* lithium metal, slab model of the (0001) surface, ~10 Å thick, outermost Li replaced by Au: DFT (PBE) vacuum work function 4.6 eV
* WTiO₄ (Cmmm), (010) facet, t_film = 10.4 Å: DFT (LDA) vacuum work function 5.1 eV
* hexagonal close-packed lutetium, (0001) facet, t_film = 13.4 Å: DFT (LDA) vacuum work function 3.6 eV; vs observed: Lu (hcp, P63/mmc): work function = 3.3 eV
* FeCu₄Al₅ (P4/mmm), (101) facet, t_film = 5.7 Å: DFT (LDA) (remark: doubtful) vacuum work function 4.4 eV
* VWN₂ (Imm2), (100) facet, t_film = 7.1 Å: DFT (r2SCAN) vacuum work function 4.6 eV
* rock-salt TiC (Fm-3m), (110) surface, 6.1 Å film: vdW-DF vacuum work function 3.5 eV; vs observed: work function = 3.7 eV ((110) face)
* BiSb₃Se₄Te₂, neutral Sb-site vacancy (V_Sb) (site 1 of 3) in a sheet, 20-atom supercell: DFT (LDA) (remark: doubtful) vacuum work function 5.8 eV
* ordered NiGe₀.₅Si₀.₅ (Pmn2₁), (100) facet, t_film = 6.8 Å: DFT (PBE) vacuum work function 4.6 eV
* Ta₂MoReS₈ (Cm), two-dimensional structure, 2 monolayers: vdW-DF vacuum work function 5.7 eV
* NiPt (R-3m), (10-10) surface, 6.2 Å film: DFT (PBEsol) (remark: doubtful) vacuum work function 5.2 eV
* PdHg, slab model of the (110) surface, ~11 Å thick, outermost Hg replaced by Zn: DFT (PBE) vacuum work function 3.8 eV
* ThCr2Si2-type BaRh₂As₂, (101) facet, t_film = 3.8 Å: DFT (PBEsol) vacuum work function 4.4 eV
* lanthanum monoselenide, slab model of the (001) surface, ≈9-Å-thick layer: WC vacuum work function 2.4 eV
* TiSnSe₄ (P2/m), two-dimensional structure, 2 monolayers: optB88-vdW (remark: doubtful: the cells may differ in a second way, such as a distortion that only some of them made, so their differences needn't come from the stated change) vacuum work function 6.0 eV
* C1b MnPtSb, (110) facet, t_film = 8.8 Å: r2SCAN+rVV10 vacuum work function 4.7 eV
* Mo3SnTe8 (Pm), sheet, 2 layers: DFT (LDA) (remark: doubtful) vacuum work function 4.8 eV